{"formula": "diamond cubic Si", "sg": "Fd-3m", "case": "substitutional indium next to substitutional tin, charge 0, spin 1/2, about C3v symmetry, nucleus: Si with 4 Si at 2.34 to 2.36 Å, 7.87 Å from the atom with the most spin, mean of 3 alike", "xc": "PBEsol on HSE06 geometries", "remark": "the isotropic part lacks core polarization", "²⁹Si isotropic hyperfine coupling constant [MHz]": -4.72, "anisotropic ²⁹Si hyperfine constant b (A∥ = a + 2b) [MHz]": -1.78}
{"formula": "5-fold site of α-AlF₃(01-12)", "case": "reaction Al(HCOO)* + F* + HCOOH(g) → Al(HCOO)2* + HF(g) at a top Al atom (originally bonded to 5 F), lateral cell area of 1.92 nm²", "xc": "rev-vdW-DF2//r²SCAN+rVV10", "remark": "not checked against measurements; a state may be metastable", "reaction energy ΔE for taking up the ligand [eV]": 0.20}
{"formula": "dissociation of RuOBr₄ into RuBr₄ and O in the gas phase", "xc": "PBE0-D3(BJ)//ωB97X-D3(BJ)", "remark": "not checked against measurements", "bond cleavage energy at 0 K [eV]": 3.15}
{"formula": "unimolecular decomposition of the free ZrCl₃ cation to Cl + ZrCl₂⁺", "xc": "ωB97M-V//ωB97X-D3(BJ)", "remark": "not checked against measurements", "E_diss at 0 K [eV]": 4.58}
{"formula": "gaseous Ru(CO)3(NMe3)", "case": "name: tricarbonyl(trimethylamine)ruthenium", "xc": "PBE0-D3(BJ)//ωB97X-D3(BJ)", "remark": "not checked against measurements", "vertical IP [eV]": 7.45, "adiabatic ionization energy [eV]": 6.60, "vertical EA [eV]": 0.41, "electron affinity E(optimized neutral) − E(optimized anion) [eV]": 0.73, "vertical photodetachment energy of the anion [eV]": 1.37}
{"formula": "single Co adatom on the Cu(100) surface alloy with 25 at.% Al in the outermost layer", "xc": "transition-state theory on r²SCAN+rVV10", "remark": "not checked against measurements; a lower route may have been missed; the added element's arrangement is assumed; the prefactor is assumed, and may be tenfold off", "adatom-surface atom exchange rate per path at 25 °C [s⁻¹]": 0.00023, "adatom-surface atom exchange rate per path at 100 °C [s⁻¹]": 0.42, "adatom-surface atom exchange rate per path at 250 °C [s⁻¹]": 2200, "adatom-surface atom exchange rate per path at 400 °C [s⁻¹]": 260000}
{"formula": "cyclo[CH₂CH₂CH₂CH₂CHCH]* + * → cyclo[CH₂CH₂CH₂CHCHCH]* + H* over Ir(111)", "xc": "r²SCAN+rVV10//rev-vdW-DF2", "remark": "not checked against measurements", "surface reaction energy ΔE, each adsorbate in its own cell [eV]": -0.70}
{"formula": "CH₃-functionalized α-cristobalite SiO₂(101) with 4.9 Si–CH₃ sites/nm²", "case": "surface Si atom (bonded to 3 O, and to N of the adsorbate; 2.1 Å below the adsorbate-free surface's top heavy atom) beside reacted Sn(NMe2)4 (split into C7H21N3Sn (with CH3 from the slab, with no bond to the surface) and C2H6N (on Si)), adsorption density 0.61 nm⁻²", "xc": "r²SCAN ΔSCF on r²SCAN+rVV10 geometries", "remark": "its lab check passed, but had no case like this; other products may be lower", "Si 2p3/2 BE (vs. E_vac of the adsorbate-free surface, one-point calibration to experiment) [eV]": 107.03, "Si 2p3/2 relative binding energy (substrate line set to zero) [eV]": -0.43, "Si 2p3/2 core-level shift excluding final-state screening, relative to the same line of the substrate [eV]": -0.28, "final-state contribution to the Si 2p3/2 core-level shift relative to the substrate peak [eV]": -0.15}